CaLa4Au5 in P4/mmm / r2SCAN / states at the Fermi level 0.73 per eV per atom
MgAu2Al in Fm-3m / r2SCAN / unscreened plasma energy of free electrons 8.62 eV / lowest plasmon 15.44 eV / plasmonic quality −ε1/ε2 at 633 nm 0.82 / sunlight absorbed by an opaque piece 19 % / daylight through a 10 nm film 15 % / mean interband ε2 from 800 to 2500 nm 24
strontium gallate in Ama2 / r2SCAN / theoretical band gap 3.42 eV [expt.: SrGa2O4 (phase not stated): optical gap = 4.7 eV (optical absorption)]
AsP2 in C2/m / r2SCAN+rVV10 / field gradient Vzz (As) -12.9 ×10²¹ V/m² / field gradient's asymmetry (As) 0.53 / quadrupole coupling size (As) 97.3 MHz / highest NQR line (As) 50.9 MHz